DFT results

tetragonal ZrTi3N4 (No. 123)
functional: r²SCAN
density of states within about 0.4 eV of the Fermi level: 0.403 states/eV per atom

zeta phase FeZn13
functional: SCAN
density of states within about 0.4 eV of the Fermi level: 0.277 states/eV per atom

TiF3 (Pm-3m)
functional: PBEsol
density of states within about 0.4 eV of the Fermi level: 0.562 states/eV per atom
spin polarisation near the Fermi level: 87.82 %
largest spin moment on one atom: 0.913 μB

C14 ScMn2 (P63/mmc)
functional: LDA
density of states within about 0.4 eV of the Fermi level: 1.141 states/eV per atom